Calculated properties

1. W substituting for Al at the Σ9 (221)[1-10] symmetric tilt grain boundary in CsCl-type RuAl, 1.25 solute atoms per nm²: RPBE (remark: not checked against measurements; the solute's site lies off the boundary plane) energy of segregation from the same kind of site in bulk RuAl to the most stable site (negative if bound) 0.32 eV